Calculated properties

Crystal	Space group	System	Method	Remark	Result
β-Si3N4(0001) surface terminated with 6.0 NH2 and 6.0 NH per nm²	-	band of the scissor of NH2 bonded to Si (2 modes per cell) at the reacting site after the step N-H* + SiPh(OMe)3 → N-SiPh(OMe)2* + MeOH, 1.5 nm² cell	rev-vdW-DF2	such values missed their lab check in r2SCAN+rVV10; the product may have lower forms	intensity-weighted mean harmonic frequency 1479 1/cm
single Re atom adsorbed on monolayer WS2	-	-	r2SCAN+rVV10	the adatom is metastable, as it's lower once it enters or rearranges the surface	d(ad–S), shortest, most stable site 2.23 Å; zad − z_top(clean) at the lowest-energy site 1.25 Å; Bader charge at the preferred adsorption site 0.58 e; magnitude of the Hirshfeld atomic spin population N↑ − N↓ of the adatom at the minimum-energy site 1.79 Bohr magnetons
SiH3CH3 on Si-terminated tetragonal MoSi2(112) with 9.7 CO nm⁻² preadsorbed	-	1.24 nm² cell	rev-vdW-DF2	this method missed its lab check on clean surfaces; the surface itself rearranges; the layer rearranges into a lower form than its reference; an adsorbed state may be short-lived; the layer has a lower arrangement that the search missed; may include a further rebuilding of the surface	Ead (negative = bound) -0.49 eV; change in adsorption energy relative to the clean surface (positive = weaker binding) -0.18 eV
Hf on Si's site near the interface of monoclinic HfO2(001) on amorphous SiO2	-	0.9 Å into the amorphous SiO2 from interface 2, at a site bonded to 4 O	HSE06	one site in one model; this method missed its lab check	vertical -1→0 transition level above the VBM of monoclinic HfO2 4.17 eV; E_rel (q: -1 → 0, after the vertical transition) 1.41 eV; ΔQ (0/-1) 4.8 amu^½ Å
VSi2	#180	diffusion of interstitial O	r2SCAN	not checked against measurements; a lower path may have been missed; by separate channels that join only at a higher energy	activation energy for migration in the (001) plane neglecting zero-point energy 0.42 eV; zero-point-corrected activation energy for migration in the (001) plane 0.39 eV
a 6-atom Ni cluster on α-cristobalite SiO2(101) with 2.4 OSiMe3 and 2.4 OH per nm²	-	unreacted with the surface	HSE06+D3(BJ)//r2SCAN+rVV10	the same calculation in r2SCAN+rVV10 missed its lab check; may include a change of the surface itself; an atom lies within the surface; rests on an intact structure that is metastable against reacting with the surface; the program warned about an electronic state; the flat form may be barely stable, or a saddle; the flat form isn't level	E_upright/heaped − E_flat -0.96 eV
Si(111), with one H on each top Si atom	-	etch step I2(g) → I (on a further Si) + I (on a further Si), with the surface's Si-Si parted, and Si-H formed (the first reaction of I2 near the Si-Si back bond of (*Si)3SiI), 1.15 nm² cell	transition-state theory on r2SCAN+rVV10	this method missed its lab check on barriers; another bond may react more easily	common logarithm of the rate in s⁻¹ per empty site for crossing the barrier from the gas at 1 Torr and 25 °C -9.4; common logarithm of the rate in s⁻¹ per empty site for crossing the barrier from the gas at 1 Torr and 250 °C -4.3; common logarithm of the rate in s⁻¹ per empty site for crossing the barrier from the gas at 1 Torr and 600 °C -1.5; base-10 logarithm of the first-order rate constant in s⁻¹ for reaction of the adsorbed reactant at 25 °C -4.1; base-10 logarithm of the first-order rate constant in s⁻¹ for reaction of the adsorbed reactant at 250 °C 3.2; base-10 logarithm of the first-order rate constant in s⁻¹ for reaction of the adsorbed reactant at 600 °C 7.1
sapphire (Al2O3)	-	defect pair of Zn at the Al position and a H interstitial, charge +2, spin 1, about C1 symmetry, nucleus: Zn with 3 O at 1.86 to 1.89 Å, part of the defect, 3.12 Å from the atom with the most spin	PBEsol on HSE06 geometries	the isotropic part lacks core polarization	⁶⁷Zn Fermi contact parameter a 0.23 MHz; ⁶⁷Zn anisotropic hyperfine constant b (A∥ = a + 2b) -0.14 MHz
rutile GeO2	P42/mnm	Ga on Ge's site next to a vacancy of O, charge -1, atom: Ga with 5 O at 1.87 to 1.91 Å, part of the defect	r2SCAN ΔSCF	such values missed their lab check, which had only other elements	Ga 2p XPS chemical shift vs. Ga on the Ge site (q = -1) 0.34 eV; Ga 2p initial-state CLS vs. Ga_Ge (q = -1) 0.53 eV; core-hole screening contribution to the Ga 2p binding-energy shift with respect to substitutional Ga_Ge with charge -1 -0.19 eV
the aqueous cleavage of the Si-Si bond of Si(SiH3)F2-SiH3 (a cluster model of silicon) by HF2⁻	-	1 further explicit water, etchant at 1 mol/L, associative path	r2SCAN-D4/SMD//B3LYP-D4	this method missed its lab check; in ωB97M-V/SMD it lies below a neighboring minimum, so is no barrier from that side; with so few waters the separated reactants lie too high, so the etchant seems too reactive	G_rel of TS3 (forming Si···F bond, 2 H transfers, zero at separated reactants, 25 °C) 39.0 kJ/mol
loss of one Cl atom from adsorbed RhCl₃ to the Rh(111) surface, leaving RhCl₂* and Cl*, at a silicon precoverage of 9.9 atoms per nm²	-	in-plane cell area 1.01 nm²	harmonic transition-state theory on rev-vdW-DF2	this method missed its lab check on clean surfaces' barriers; a bond is so stretched that an adsorbate may be little more than its pieces; it may split as it lands; may be too fast, as any rise to the separated fragments isn't counted	log₁₀ of the forward rate constant kf (s⁻¹) at 200 °C 9.9; log₁₀ of the forward rate constant kf (s⁻¹) at 300 °C 10.3; log₁₀ of the forward rate constant kf (s⁻¹) at 400 °C 10.6
bixbyite In2O3	#206	defect pair of N at the O position and Si at the In position, charge +4, C1 symmetry	r2SCAN	the defect has a further local mode, which wasn't calculated	average distance between the defect Si atom and 3 neighboring O atoms 1.632 Å; average distance between the defect N atom and 2 neighboring O atoms 1.467 Å; net integrated spin magnetization 0 Bohr magnetons
SiH3Cl on Si-terminated C54 TiSi2(111) with preadsorbed C6H6 (1.7 nm⁻²)	-	1.82 nm² cell	r2SCAN+rVV10//rev-vdW-DF2	the same calculation in rev-vdW-DF2 missed its lab check on clean surfaces; a pose with a barely broken bond is lower; an adsorbed state may be short-lived	Ead (negative = bound) -0.55 eV
junction of amorphous HfO2 and amorphous SiO2 between TiN(001) slabs with its oxygen content raised by 1.7 atoms per square nanometer	-	N atom (bonded to 1 H at 1.02 Å and 5 Ti at 2.13 to 2.29 Å; bonded to the added H; in the electrode's outer plane against the amorphous HfO2) at interstitial H (1.0 Å outside the electrode's outer plane against the amorphous HfO2) in a stack	LAK ΔSCF on r2SCAN geometries	atoms' shifts narrowly missed their lab check; one small model of the interface; the stack has a lower, rebuilt form	N 1s BE (vs. EF, calibrated to one measured line) 397.38 eV; ΔBE of N 1s (reference: mean line inside the electrode, defect absent) 0.26 eV
(111) surface of TiN with a full oxygen overlayer where the next nitrogen layer would lie and hydrogen on every third oxygen atom	-	C atom (in C2H5Zn; bonded to 2 H, C and Zn) of the adsorbed product of the step O-H* + ZnEt2 → O-ZnEt* + C2H6, coverage 1.08 per nm²	r2SCAN ΔSCF on r2SCAN+rVV10 geometries	not checked against measurements; an idealized termination; the product may have lower forms	initial-state part of the C 1s shift (relative to C bonded to 2 H, C and Zn in gaseous ZnEt2, after adding the adsorbate-free surface's work function) -0.04 eV
Ta4N3	I4/mmm	F migration by the interstitial mechanism, on the way F takes a site of N and pushes that atom out, at the highest saddle for diffusion in three dimensions, F next to 3 Ta and 3 N, host N displaced off the lattice sites	r2SCAN	-	shortest fluorine-tantalum distance 2.00 Å; shortest fluorine-nitrogen distance 2.16 Å; off-centre distance of fluorine from the closest ideal nitrogen site (vacated) 1.17 Å; F jump distance 2.38 Å
amorphous oxide of In and Zn in the atomic ratio 1:2	-	Zn atom (bonded to 4 O; to 5 O without the defect; 3.70 Å from the defect) at an O vacancy holding one H (charge -1; as H on metal; the missing O was bonded to 3 In and 2 Zn; nearest metals In at 1.8 Å, Zn at 2.1 Å, In at 2.3 Å, In at 2.8 Å and Zn at 2.9 Å)	r2SCAN	not checked against measurements; a learned potential made the glass; it may ionize in a larger cell; metals trap two of the electrons, and in HSE06 such forms are almost never as stable as charge +1; without the cell's charged background, about 0.2 eV higher per unit of positive charge; with the core hole its sign may differ	initial-state ΔBE(Zn 1s) vs. the Zn mean in the defect-free film -0.04 eV; initial-state ΔBE(Zn 1s) vs. the same atom without the defect 0.04 eV
dissociation step *Ir(CH2CHCH2)3 → *Ir(CH2CHCH2)2 + *CH2CHCH2 on O/Ir(111) with 7.4 O atoms per nm² already on the surface	-	1.61 nm² cell	harmonic transition-state theory on optB88-vdW//rev-vdW-DF2	the same calculation in rev-vdW-DF2 missed its lab check on clean surfaces' barriers; any barrier to entering the layer is left out; may be too fast, as any rise to the separated fragments isn't counted	log₁₀ of the reaction probability per gas-surface collision at 300 °C, without blocking by the layer 0.0
gaseous Fe(C8H13O3)3 (C8H13O3 has SMILES CC([O-])=CC(=O)OC(C)(C)C)	-	from the crystal with space group P21/c, 4 formula units per primitive cell	rev-vdW-DF2	-	magnitude of the molecular dipole 3.37 D; Fe-O bond length (avg.) 2.024 Å
amorphous oxide of In and Zn in the atomic ratio 2:1	-	O atom (bonded to 3 In and 1 Zn; 3.72 Å from the defect) at interstitial H (charge -1; as a hydroxyl; nearest metals In at 2.4 Å, In at 2.5 Å, Zn at 2.6 Å, In at 2.7 Å and In at 2.8 Å)	HSE06 on r2SCAN geometries	such values missed their lab check; a learned potential made the glass; it may ionize in a larger cell; metals trap two of the electrons, and in HSE06 such forms are almost never as stable as charge +1; includes a lasting rearrangement of the glass	NQCC C_Q for ¹⁷O 2.84 MHz
non-crystalline In–Ga–Zn oxide with [In]:[Ga]:[Zn] = 1:1:4	-	O atom (bonded to 1 In and 3 Zn; 3.01 Å from the defect) at interstitial H (charge -1; as H on metal; nearest metals Zn at 1.6 Å, Zn at 1.7 Å, In at 2.9 Å, In at 2.9 Å and Zn at 3.0 Å)	r2SCAN	such values missed their lab check; a learned potential made the glass; usually not the lowest form at this charge	NQCC C_Q for ¹⁷O -2.05 MHz; quadrupole asymmetry parameter η 0.83
cation-codoped polar orthorhombic HfO2 containing Sc (3.12% of cation sites) and P (3.12% of cation sites)	-	stress-free, one quasi-random Hf30ScPO64 cell, uniform polarization reversal with the polar and spacer layers swapping roles	PBEsol	not checked against measurements	ΔE(reversed − initial), same dopant site occupancy -3.2 meV per formula unit; spontaneous polarization Ps (half the switched charge along c) 49.0 μC/cm²
film of ZrO2 on SiO2-covered Si(001)	-	Si atom (bonded to 4 Si at 2.35 Å; 2.7 Å from the defect's centre; 7.1 Å into the Si from the Si/SiO2 interface at the channel's lower face) at interstitial H (charge -1; 7.4 Å into the Si from the Si/SiO2 interface at the channel's lower face) in a stack	PBEsol ΔSCF on HSE06 geometries	atoms' shifts narrowly missed their lab check; one small model of the interface; the frozen core made Si's shifts 12% too large in test molecules	ΔEB(Si 2p) relative to the same atom in the defect-free system -0.38 eV; Si 2p ΔBE, initial-state part (with defect minus without, same atom) -0.35 eV; final-state component of the Si 2p CLS vs. the same atom in the defect-free cell -0.03 eV
(001)-oriented polar orthorhombic ZrO2 (space group Pca2_1) between short-circuited titanium-terminated TiN(111) electrodes	-	8 cation planes thick, rock-salt TiN strained to fit the film, abrupt single-domain model, polarization counted from cubic fluorite, with 1/2 N added for each outermost cation at its top interface, polarized toward the top interface, planes counted from the interface that the polarization points away from	r2SCAN+rVV10	not checked against measurements	mean cation Bader charge q_Bader in cation plane 7 2.55 e; mean cation Bader charge q_Bader in cation plane 8 2.36 e
bare β-Ga2O3(010)	-	reaction GaCl3(NMe3)* + NMe3(g) → GaCl3(NMe3)2* at a top Ga atom (originally bonded to 3 O), 1.37 nm² cell	RPBE//r2SCAN+rVV10	not checked against measurements; a state may be metastable; the surface is metastable, as it has a lower form	ligand uptake energy (negative = exothermic) 1.18 eV
scandium-doped wurtzite ZnO (12.5% of the cation sites) with 6.25% compensating cation vacancies	-	stress-free, one quasi-random Zn39Sc6O48 cell, single domain	r2SCAN+rVV10	-	clamped-ion piezoelectric coefficient e33 -0.53 C/m²; relaxed-ion minus clamped-ion piezoelectric constant e33 2.21 C/m²; unrelaxed-ion elastic constant C33 283 GPa
non-crystalline In–Ga–Zn oxide with [In]:[Ga]:[Zn] = 1:2:1	-	O atom (of a hydroxyl; neighbours Ga at 1.93 Å (which has 5 O), Ga at 1.93 Å (4 O); H at 0.970 Å; 0.97 Å from the defect) at interstitial H (charge +1; as a hydroxyl; nearest metals Ga at 2.5 Å, Ga at 2.5 Å, Zn at 2.9 Å, In at 3.0 Å and In at 4.0 Å)	r2SCAN	not checked against measurements; a learned potential made the glass; includes a lasting rearrangement of the glass; without the cell's charged background, about 0.2 eV higher per unit of positive charge; with the core hole its sign may differ	initial-state ΔBE(O 1s) vs. the O mean in the defect-free film 1.25 eV; initial-state ΔBE(O 1s) vs. the same atom without the defect 1.15 eV
dication [TiO(C2H6O2)(H2O)3]²⁺ in water	-	distorted octahedral, singlet, ligand bound by 2 alcohol OH, protonated at coordinated alcohol O ×2; ligand, in any protonation state: ethylene glycol	B3LYP-D4/C-PCM with no outer waters	-	largest harmonic vibrational wave number ν̃ 3808 1/cm
Ti2N	#136	Ar interstitial, under 1 bar of Ar, if no compound forms	r2SCAN	not checked against measurements	base-10 logarithm of the solid solubility of argon at 100 °C in atoms per matrix atom -116.2; base-10 logarithm of the solid solubility of argon at 400 °C in atoms per matrix atom -67.4; base-10 logarithm of the solid solubility of argon at 800 °C in atoms per matrix atom -44.8
surface reaction ZrCl4* + AlH3* → AlH3Cl* + ZrCl3* on an Al-terminated (110) slab of D0_23 ZrAl3	-	-	harmonic transition-state theory on rev-vdW-DF2	this method missed its lab check on barriers	log10 of the forward rate constant in s⁻¹ at 200 °C, per site at unit coverages 0.2; log10 of the forward rate constant in s⁻¹ at 300 °C, per site at unit coverages 2.4; log10 of the forward rate constant in s⁻¹ at 400 °C, per site at unit coverages 4.0; log10 of the reverse rate constant in s⁻¹ at 300 °C, per site at unit coverages 9.1
the reaction CHC(C)NCCHN* → CHC(C)N* + CCHN* on Co/Si-terminated CoSi2(110)	-	-	rev-vdW-DF2	not checked against measurements	reaction energy at infinite separation of the adsorbed species -1.05 eV
rutile SnO2	-	Ru at the Sn position, charge 0, spin 1, about D2h symmetry, nucleus: O with 3 Sn at 2.05 to 2.06 Å, 3.81 Å from the atom with the most spin, mean of 4 alike	r2SCAN on HSE06 geometries	-	¹⁷O quadrupole coupling constant 6.28 MHz; Voronoi atomic spin population ρ 0.002 electrons